Computed values

We ran DFT-r2SCAN on Pd3CoPtNi7 in Pmm2 (remark: doubtful: the cell isn't fully relaxed) and found that its density of states within about 0.4 eV of the Fermi level is 1.114 states/eV per atom, its spin polarisation near the Fermi level is -73.03 % and its largest spin moment on one atom is 2.164 μB.